Simulation summary

face-centered cubic metallic silver, (111) biaxial strain, ε = +1.5% by GGA-PBEsol -> electronic density of states near the Fermi level (within about 0.2 eV) 0.265 states/eV per atom, average electron speed at the Fermi level 14.12 10⁵ m/s
SnCd3O (space group Pm-3m) by GGA-PBEsol -> electronic density of states near the Fermi level (within about 0.2 eV) 0.398 states/eV per atom, elastic tensor component C11 85.43 GPa, elastic tensor component C12 68.58 GPa, elastic tensor component C44 -6.16 GPa
Cu2RuAl2 (space group I4/mmm) by r²SCAN -> enthalpy of formation -0.49 eV per atom
C6H2B2Cl2Se4 (space group P-1), -3% biaxial strain in the (001) plane, other dimensions held by DFT-LDA -> calculated electronic band gap 2.84 eV
A15 IrTi3 (space group Pm-3n), +1.5% [110] uniaxial strain by HSE -> strain-induced change in total energy -6.788 meV/atom, uniaxial stress σ (positive in tension) -0.014 GPa
C3H5AuClN (space group P21/m), under an applied pressure of 1 GPa by evGW0@r2SCAN -> calculated electronic band gap 5.70 eV
Ni3Zn (space group I4/mmm) by GGA-PBEsol -> V/N 10.9 Å³ per atom
CuSrO2 (space group Cmmm) by HSE -> lowest optical phonon frequency at Γ (imaginary shown as negative) 91.86 cm^-1
Ru3CoNb2 (space group Cmmm) by DFT-LDA (remark: doubtful: it includes the strain energy of another functional's geometry) -> enthalpy of formation -0.18 eV per atom
Nb2Ti2BiSb (space group I4mm) by PET-MAD-S 1.6 (machine-learned potential) (remark: without LO-TO splitting) -> highest optical phonon frequency at Γ 282 cm^-1
BiAgRbCs (space group P21/m) by HSE -> V/N 42.9 Å³ per atom
C4H5N3O2 (space group P1) by HSE06+D3 -> calculated minimum direct energy gap 3.388 eV